DFT results

compound	space group	functional	magnetization M [Bohr magnetons per atom]
Mg11Mn7Fe2GaRhGe8O40	R3m	r²SCAN+U	0.00
LaYCo2Ni6B2	P6/mmm	DFT-PBEsol	0.00
Sc2MoN4	Cmcm	DFT-r2SCAN	0.00
MgMnAl2O6	R-3	DFT-r2SCAN	0.00